First-principles data

an O vacancy near the interface of Al2O3 on In-terminated InP(001) (4.6 Å into the amorphous Al2O3 from interface 1, the upper cation-terminated (001) face of InP against Al2O3, at a site bonded to 3 Al) was studied in DFT-r2SCAN (remark: one site in one model; one charge is only metastable; a charge may be bound only by the small cell; a lower structure may be missing; the same calculation in HSE06 missed its lab check), where its Et − Ev (+2/0), InP equals 2.34 eV.